Calculated properties

| Compound | Functional | Rms displacement along one axis at 0 K (Ti) [Å] | Rms displacement along one axis at 0 K (Mo) [Å] | Rms displacement along one axis at 0 K (Al) [Å] | Rms displacement along one axis at 0 K (C) [Å] |
|---|---|---|---|---|---|
| TiMo₂AlC₂ MAX phase | r²SCAN | 0.036 | 0.031 | 0.052 | 0.049 |